orthorhombic Ga₃Ba₄Ge (Pmm2) by r2SCAN → calculated band gap Eg 0.0 eV
hexagonal In₄Pd₂Sc₃ (P6̄) by rev-vdW-DF2 → near-Fermi-level density of states (DOS, window half-width ≈ 0.2 eV) 0.389 states/eV per atom
Si5Ge4Sn (Imm2) by HSE06 → calculated band gap Eg 0.7 eV
orthorhombic indium orthotantalate (Pnc2) by RPA@r2SCAN → energy per atom referenced to the P2/c atomic arrangement 25.72 meV/atom
orthorhombic In₅As₃S₃ (Pmm2), +1.2% isotropic strain within the (010) plane by HSE06 → lattice constant a 4.240 Å, length of lattice vector b 12.48 Å, c 6.082 Å, mass density 4.617 g/cc, mean nearest-neighbour distance 2.520 Å, minimum first-shell coordination distance d_min of S 2.394 Å
trigonal ordered In₂.₅Al₀.₅N₂Sb (P3m1) by PET-OMAD-S (machine-learned potential) → mean atomic volume 19 Å³/atom
AmO2 (Fm-3m) by PBEsol → maximum atom-resolved spin moment 5.236 Bohr magnetons
orthorhombic Fe₂AgSbTe₄ (Aem2), +1.2% isotropic strain within the (001) plane by PBEsol → magnetic moment 0.0 Bohr magnetons per atom